adsorbate-free Ru(0001), surface Ru atom (bonded to H and 9 Ru; level with the adsorbate-free surface's top heavy atom) beside intact adsorbed 2,2,6,6-tetramethyl-3,5-heptanedione (enol), coverage 0.63 per nm² | r2SCAN ΔSCF on r2SCAN+rVV10 geometries (remark: its lab check passed, but had no case like this) | EB(Ru 3d5/2) (EF = 0, calibrated to one experimental line): 279.62 eV | ruthenium 3d5/2 core-electron binding energy shift (ΔCEBE) from the same level in the substrate: -0.37 eV | Ru 3d5/2 CLS in the initial-state approximation, relative to the substrate peak: -0.31 eV | Ru 3d5/2 XPS shift due to final-state effects, measured from the substrate's own peak: -0.06 eV